## HfZr2VN4 (space group P3m1)
r²SCAN+SOC results
energy of formation: -1.59 eV/atom

## SrLaCdIn (space group F-43m)
r²SCAN+SOC results
energy of formation: -0.50 eV/atom

## ScSb3Se4TeS (space group Pm)
MACE-MPA-0+D3(BJ) (machine-learned potential) results
energy of formation: -0.60 eV/atom

## ScCu2Ga (space group P4/mmm)
optB88-vdW results
energy of formation: -0.22 eV/atom

## trigonal ZrNiCuAl (space group P-3m1, trigonal)
PET-OMat-S (machine-learned potential) results
energy of formation: -0.51 eV/atom

## orthorhombic Rb$_{3}$K$_{3}$Hg$_{3}$Te$_{2}$Se (space group Imm2, orthorhombic)
DFT (PBEsol) results
energy of formation: -0.73 eV/atom

## SrAg2S2 (space group I41/amd)
MS-PBEl results
remark: doubtful: it includes the strain energy of another functional's geometry
energy of formation: -0.90 eV/atom

## triclinic GaAsSSe$_{3}$ (space group P1, triclinic)
TM results
energy of formation: -0.25 eV/atom